Computed values

melt-quenched amorphous InGaZnO<sub>4</sub> (quench rate 270 K/ps), O atom (bonded to 3 In and 2 Ga; to 3 In and 1 Ga without the defect; 2.82 Å from the defect) at an O vacancy (charge +2; the missing O was bonded to 3 In and 1 Ga; nearest metals In at 2.2 Å, In at 2.3 Å, Ga at 2.3 Å, In at 2.7 Å and In at 3.4 Å) by LAK on r²SCAN geometries (remark: such values missed their lab check; a learned potential made the glass; the structure isn't a minimum in HSE06) -> nuclear quadrupole coupling constant C_Q of ¹⁷O 2.99 MHz